crystal & system & functional & remark & result \\
\hline
decomposition of H2O* to OH* + H* on the (110) surface of molybdenum precovered with ethylbenzene at 1.7 molecules per square nanometer & 1.75 nm² cell, PhEt: ethylbenzene & optB88-vdW//rev-vdW-DF2 & the same calculation in rev-vdW-DF2 missed its lab check on clean surfaces' barriers; the search may have missed a lower arrangement of the layer & activation barrier relative to the adsorbed reactant 0.51 eV; reverse barrier height, Eb,rev, from products at infinite separation on the surface 1.90 eV \\
reaction W(C6H6)* → W(cyclo[CCHCHCHCHCH])* + H* on W(110) & - & rev-vdW-DF2 & this method missed its lab check; an adsorbate's ring lies on the surface, and has nearly left its metal & activation barrier relative to the adsorbed reactant 0.86 eV \\
surface reaction CHCCCHCCO_ads → CHCCCHC_ads + CO_ads over Ir(100) & - & rev-vdW-DF2 & this method missed its lab check & activation barrier relative to the adsorbed reactant 0.59 eV \\
CCHC* → CHC* + C* on O-precovered Rh(211) (19.7 O/nm²) & 1.07 nm² cell & optB88-vdW//rev-vdW-DF2 & the same calculation in rev-vdW-DF2 missed its lab check on clean surfaces' barriers; the surface itself rearranges; the layer rearranges into a higher form than its reference, and a lower one may exist; may include a further rebuilding of the surface & activation barrier relative to the adsorbed reactant 2.13 eV \\
reaction Ru(CH3NC(CH3)NCH2)(Me-amd)* → Ru(Me-amd)* + CH3NC(CH3)NCH2* on Al/Ru-terminated RuAl(110) & Me-amd: N,N'-dimethylacetamidinate & RPBE//rev-vdW-DF2 & the barrier may be too low, as DFT didn't follow the whole path; the barrier may be far too high, as the path may not begin at the reactant's lowest pose & activation barrier relative to the adsorbed reactant 1.61 eV \\
the reaction SiHN(C(CH3)(NCH(CH3)2))(CH(CH3)2)* → iPr-amd* + SiH* on Co/Si-terminated CoSi2(110) & iPr-amd: N,N'-diisopropylacetamidinate & rev-vdW-DF2 & this method missed its lab check; the barrier may be too low, as DFT didn't follow the whole path & activation barrier relative to the adsorbed reactant 0.55 eV \\
surface reaction Co(CH2CHCH2)(CO)3_ads → Co(CO)3_ads + CH2CHCH2_ads over Co(0001) & - & r2SCAN+rVV10//rev-vdW-DF2 & the same calculation in rev-vdW-DF2 missed its lab check; a ligand is bound by another atom than usual; its magnetic state may differ from rev-vdW-DF2's; it probably has a faster way to split & activation barrier relative to the adsorbed reactant 0.14 eV \\
reaction Hf(N(CH3)2)2CpN* → Hf(N(CH3)2)CpN* + N(CH3)2* on Hf/N-terminated HfN(100) & - & r2SCAN+rVV10//rev-vdW-DF2 & the same calculation in rev-vdW-DF2 missed its lab check & activation barrier relative to the adsorbed reactant 0.36 eV \\
fluorine transfer to the surface (MoF6* → MoF5* + F*) on tetragonal MoSi2(112) with Si termination and an initial F adatom density of 7.3 nm⁻² & 1.24 nm² cell & RPBE//rev-vdW-DF2 & the surface itself rearranges; the layer rearranges into a higher form than its reference, and a lower one may exist; may include a further rebuilding of the surface; the saddle is mainly another motion than the bond's breaking & activation barrier relative to the adsorbed reactant 0.66 eV \\
the reaction Ni(dmap)2* → Ni(CH3N(CH3)CHCH(CH3)O)(dmap)* + H* on Ni/Si-terminated NiSi(111) & dmap: 1-dimethylamino-2-propoxide & rev-vdW-DF2 & this method missed its lab check; the barrier may be far too high, as the path may not begin at the reactant's lowest pose & activation barrier relative to the adsorbed reactant 2.13 eV; energy of the activated complex relative to the reactant in the gas phase -2.58 eV \\
surface reaction H2(a) → 2 H(a) on ruthenium (10-15) precovered with 1.8 dmpd per square nanometre & 1.69 nm² cell, dmpd: 2,4-dimethylpentadienyl & rev-vdW-DF2 & this method missed its lab check on clean surfaces' barriers; an adsorbed state may be short-lived; it may split as it lands & activation barrier relative to the adsorbed reactant 0.00 eV \\
AlH(CH3)2(ads) → Al(CH3)2(ads) + H(ads) over Cp-precovered (2.4 per nm²) Al/Ni-terminated NiAl(110) & 1.64 nm² cell & RPBE//rev-vdW-DF2 & the layer rearranges into a higher form than its reference, and a lower one may exist; the search may have missed a lower arrangement of the layer & activation barrier relative to the adsorbed reactant 0.14 eV; reverse barrier height, Eb,rev, from products at infinite separation on the surface 0.16 eV \\
reaction Al(iPr-amd)I2* → AlI2* + iPr-amd* on Al/Cu-terminated η2-CuAl(001) (axes b < c < a) & iPr-amd: N,N'-diisopropylacetamidinate & r2SCAN+rVV10//rev-vdW-DF2 & the same calculation in rev-vdW-DF2 missed its lab check & activation barrier relative to the adsorbed reactant 0.46 eV; energy of the activated complex relative to the reactant in the gas phase -1.61 eV \\
MoF5* dissociation to MoF4* + F* on the (110) face of Si-terminated Mo3Si carrying 5.9 CH3 per nm² & 1.35 nm² cell & rev-vdW-DF2 & this method missed its lab check on clean surfaces' barriers; the layer rearranges into a higher form than its reference, and a lower one may exist; the surface itself rearranges; further bonds break past the saddle & activation barrier relative to the adsorbed reactant 0.32 eV \\
cyclo[C(CH3)(SiCl)CHCHCHCH]* splitting into cyclo[C(CH3)(Si)CHCHCHCH]* and Cl* on Si-terminated HfSi(210) (lattice axes b < c < a) & - & RPBE//rev-vdW-DF2 & - & activation barrier relative to the adsorbed reactant 0.19 eV \\
AlHI2* → AlHI* + I* step on the (101) face of Al/Cu-terminated θ-CuAl2 & - & rev-vdW-DF2 & this method missed its lab check & activation barrier relative to the adsorbed reactant 0.00 eV; energy of the activated complex relative to the reactant in the gas phase -1.75 eV \\
decomposition step of surface-bound cyclic C(CHO)CHCHCHCH to cyclic C(CO)CHCHCHCH plus adsorbed H on Pt(111) & - & RPBE//rev-vdW-DF2 & - & activation barrier relative to the adsorbed reactant 0.38 eV \\
reaction TiCp2* → Ti(Cp)* + (Cp)* on Si/Ti-terminated Ti5Si3(0001) & - & r2SCAN+rVV10//rev-vdW-DF2 & the same calculation in rev-vdW-DF2 missed its lab check; run without spin, with rev-vdW-DF2's change with spin added; the program warned about an electronic state & activation barrier relative to the adsorbed reactant 0.68 eV \\
the reaction SiCl* → Cl* + Si* on Si-terminated tetragonal WSi2(112) precovered with 12.1 O per nm² & 1.24 nm² cell & optB88-vdW//rev-vdW-DF2 & the same calculation in rev-vdW-DF2 missed its lab check on clean surfaces' barriers; the surface itself rearranges; the layer rearranges into a higher form than its reference, and a lower one may exist; an adsorbed state may be short-lived; the barrier may be far too high, as the path may not begin at the reactant's lowest pose; the saddle has no imaginary mode on a rigid slab; may include a further rebuilding of the surface & activation barrier relative to the adsorbed reactant 0.35 eV \\
reaction Pt(CH3)3(Cp)* → Pt(CH2)(CH3)2(Cp)* + H* on Si-terminated PtSi(011) (axes b < a < c) precovered with 15.8 Si per nm² & 1.58 nm² cell & r2SCAN+rVV10//rev-vdW-DF2 & the same calculation in rev-vdW-DF2 missed its lab check on clean surfaces' barriers; the search may have missed a lower arrangement of the layer & activation barrier relative to the adsorbed reactant 1.94 eV; energy of the activated complex relative to the reactant in the gas phase 1.27 eV \\